| formula | symmetry | functional | result |
|---|---|---|---|
| CrIn3F6 | Fm-3m | r2SCAN+U shifted to the HSE06 gap | direct absorption at 589 nm 0.00 per μm; efficiency of an ideal solar cell 0.5 μm thick by direct absorption 3.0 % |
| Pt2NiFe | P4/mmm | DFT (r2SCAN) | site moments (Fe) 3.30 μB; site moments (Ni) 0.95 μB; site moments (Pt) 0.39 μB |